We ran HSE06 on a nanosheet of Sn$_2$GeSe$_6$ (space group C2/m, #12) (2 layers thick) (remark: doubtful: the step to a band edge, which was taken from another method's bands, may not hold here) and found that its theoretical smallest valence-to-conduction band gap at the same k-point is 0.925 eV.
When a Sn-for-In substitution ($\mathrm{Sn_{In}}$) in Zr$_2$InC MAX phase (space group P6$_3$/mmc, #194) (1/8 substitution) is calculated with SevenNet-0 (machine-learned potential), the substitution energy E$_{sub}$ is -0.34 eV.
We ran WC on neutral antisite As on the In sublattice ($\mathrm{As_{In}}$) (3-fold site) in In$_2$Ga$_4$N$_3$As$_3$ (space group P3m1, #156) (supercell of 36 atoms) and found that its mean density of states in a window of roughly ±0.4 eV centred on E$_F$ is 0.173 states/eV per atom.
We ran RPBE on NaCuZn$_2$H$_6$ (space group Fm$\bar{3}$m, #225) and found that its mean density of states in a window of roughly ±0.4 eV centred on E$_F$ is 0.112 states/eV per atom, its Hill-averaged shear modulus G$_H$ is 1.93 GPa and its isotropic Young's modulus in the Voigt–Reuss–Hill (VRH) scheme is 5.71 GPa.
We ran MS2 on a neutral Ge-site vacancy ($\mathrm{V_{Ge}}$) in MgGeSSe (space group R3m, #160) (supercell of 28 atoms) and found that its theoretical widest DOS gap near the Fermi level E$_F$ is 1.488 eV and its theoretical highest occupied to lowest unoccupied eigenvalue gap is 0.000 eV.
We ran revPBE+D3(BJ) on alpha-trimagnesium dibismuthide(11$\bar{2}$0) (4.7 Å slab) and found that its VBM depth below vacuum is 4.26 eV.
We ran r²SCAN+rVV10 on β-YDS (space group C2/m, #12) and found that its E$_{form}$ is -3.56 eV/atom.
When a Ge-for-P substitution ($\mathrm{Ge_{P}}$) in lithium tetrathiophosphate (space group Fmm2, #42) (biaxially strained by -0.75% in the ordered crystal's own (110) plane, 1 out of 4) is calculated with PBE, the substitution energy E$_{sub}$ is 1.15 eV.
When a sheet of VSnSe4 (space group P2/m) (1 layer) is calculated with LDA, the mean density of states in a window of roughly ±0.2 eV centred on E$_F$ is 0.502 states/eV per atom, the spin polarization near the Fermi level is 54.04 % and the largest single-site spin moment (m$_{max}$) is 1.154 Bohr magnetons.
We ran PBE+D3(BJ) on the (110) surface of 3C-SiC (space group F-43m) (4.6 Å film, hydrogen-capped) and found that its electron affinity (EA) is 2.55 eV.
We ran MACE-MPA-0 (machine-learned potential) on BaSrZrSnO$_6$ (space group F$\bar{4}$3m, #216) (remark: doubtful: the cell and its end members may not have kept one structure) and found that its mixing enthalpy with respect to Fm$\bar{3}$m Ba$_2$ZrSnO$_6$ and Fm$\bar{3}$m Sr$_2$ZrSnO$_6$ is 4.012 meV per atom.
We ran HSE06 on RbZnCl$_3$ (space group P6$_3$/mmc, #194) and found that its theoretical band-gap energy is 5.58 eV.